DFT results

crystal	case	method	remark	adsorption energy (Cl taken from gaseous HCl minus ½ H2, negative if exothermic) [eV]
Cl* on Cu(110)	1.8 Cl/nm², most stable site	rev-vdW-DF2	this method missed its lab check on pure metals	-1.33